Computed values

| crystal | case | theory | remark | ionization potential [eV] |
|---|---|---|---|---|
| Bi$_{2}$SeTe$_{2}$ | two-dimensional structure, parallel bilayer, Te-on-Bi stacking | MS2 | doubtful | 5.9 |
| molybdenum(IV) selenide (MoSe$_{2}$) | two-dimensional structure, bilayer, 180° twist, Se on top of Mo | rev-vdW-DF2 | - | 5.4 |
| MoSeTe | two-dimensional structure | DFT (LDA) | doubtful | 5.0 |
| BiSbSe$_{3}$ | two-dimensional structure | hybrid DFT (HSE06) | doubtful | 6.1 |
| Bi2Te3 | sheet, two layers, parallel, Te over a deeper Te | PBE+D3(BJ) | - | 4.9 |
| tungsten(IV) sulfide (WS$_{2}$) | two-dimensional structure, bilayer, 180° twist, S on top of W | HSE06@PBE | - | 5.5 |
| zirconium disulphide (ZrS$_{2}$) | two-dimensional structure, bilayer, one layer rotated by 180°, S directly above S | rev-vdW-DF2 | - | 6.5 |
| germanium carbide (GeC) | two-dimensional structure, 2L, θ = 0°, C-over-hollow registry | revTPSS | doubtful | 4.9 |